First-principles data

crystal & space group & theory & result \\
\hline
BaCuCo$_{2}$F$_{8}$ & No. 2 & r2SCAN+U & hydrostatic pressure coefficient of the energy gap -52.5 meV/GPa; calculated band-gap deformation potential dE_g/d ln V 2.00 eV; calculated direct-gap volume deformation potential a$_{V}$ 1.94 eV; log-log slope of magnetic moment versus volume 0.02; bulk modulus of elasticity 38.2 GPa \\
ordered K$_{0.5}$Li$_{0.5}$YTe$_{2}$ & No. 63 & r2SCAN+rVV10 & band center ε_5p − E$_{VBM}$ of occupied Te states -1.78 eV \\
Y$_{3}$RuGa$_{3}$Sn$_{2}$ & No. 189 & r2SCAN & V$_{zz}$(Y) 2.29 ×10²¹ V/m²; EFG asymmetry (Y) 0.24; V$_{zz}$(Ru) 2.04 ×10²¹ V/m²; EFG asymmetry (Ru) 0.00; Ru NQCC (absolute value) 22.7 MHz; highest Ru NQR frequency 6.82 MHz \\
LaAg$_{2}$Si$_{2}$ & No. 139 & r2SCAN & imaginary part of the interband dielectric function at 3 eV 15; imaginary part of the interband dielectric function at 5 eV 8.4 \\
Y4Au3Sn & Pmm2 & r2SCAN & real part of the dielectric constant at a wavelength of 633 nm -3.0; absorptive part ε$_{2}$ of the complex permittivity for 633 nm light 12 \\
NbRhPdCu & No. 119 & r2SCAN & ω$_{p}$ 4.84 eV; rms band velocity at the Fermi level 5.39 ×10⁵ m/s; ρ·λ 11.6 ×10⁻¹⁶ Ω m²; minimum unscreened plasma frequency 4.41 eV; maximum plasma frequency 5.61 eV; product of bulk resistivity and mean free path (ρ$_{0λ}$) along the optimal axis 8.68 ×10⁻¹⁶ Ω m² \\
Sr$_{3}$Al$_{3}$N$_{5}$ & No. 2 & r2SCAN & effective mass m$_{n}$* for electrons 2° away from [111] 0.32 m_0; effective mass m$_{n}$* for electrons 19° away from [1−10] 0.35 m_0; effective mass m$_{n}$* for electrons 6° away from [11−1] 0.41 m_0 \\
Tl3NpBr6 & P21/c & r2SCAN+U & magnitude of m$_{s}$(Np) with SOC 3.65 μB; total spin mag. moment incl. SO coupling 3.88 μB per formula unit \\